DFT results

With r²SCAN, we obtain for Hf₂NbSi₂ (#127) a Hf 5d projected DOS at the Fermi level (states/eV per Hf atom) of 0.38, a Nb 4d projected DOS at the Fermi level (states/eV per Nb atom) of 0.63 and a Si 3p projected DOS at the Fermi level (states/eV per Si atom) of 0.064.
With r²SCAN+rVV10, we obtain for Tl₄Np₃PuTe₈ (#166) a magnetic moment at the Pu site of 4.99 μB.